First-principles data

formula	space group	theory	result
SnWMo2O8	Cm	r2SCAN	shear modulus G 118 GPa; modulus of elasticity 297 GPa
CuAlSi2As4	No. 7	r2SCAN	lattice thermal conductivity along the a axis at 300 K from the Boltzmann transport equation with r2SCAN 25.34 W/mK; lattice thermal cond. κ_latt ∥ b (T = 300 K, r2SCAN, Boltzmann eq.) 23.84 W/mK; c-axis phonon thermal conductivity κph at T = 300 K (Boltzmann transport equation, r²SCAN meta-GGA) 26.09 W/mK; Λ at κ_cum/κL = 0.5 (r2SCAN phonon BTE, 300 K) 362.7 nm; mean κ_lat at 300 K with no phonon–isotope scattering (r2SCAN phonon BTE) 25.35 W/mK; four-phonon contribution to the total scattering rate of heat-carrying phonons at 300 K (BTE, r2SCAN) 10.6 %
LiAg6Au	No. 123	r2SCAN	E_f -0.12 eV/atom
PmPd7As2	Fm-3m	r2SCAN	E_f -0.56 eV/atom